gaseous CoBr(CO)2, name: bromodicarbonylcobalt; ωB97M-V//ωB97X-D3(BJ) (remark: spin-contaminated); anion relaxation energy (E_relaxed − E_neutral geometry): -0.32 eV
gaseous TiF2Cl, name: chlorodifluorotitanium; ωB97M-V//ωB97X-D3(BJ) (remark: a ground state's spin is unsure); anion relaxation energy (E_relaxed − E_neutral geometry): -0.27 eV
gaseous ZrMeCl2, name: dichloro(methyl)zirconium; ωB97M-V//ωB97X-D3(BJ) (remark: a ground state's spin is unsure); anion relaxation energy (E_relaxed − E_neutral geometry): -0.07 eV
gaseous Ni(NH2), name: amidonickel; ωB97M-V//ωB97X-D3(BJ) (remark: a ground state's spin is unsure); anion relaxation energy (E_relaxed − E_neutral geometry): -0.08 eV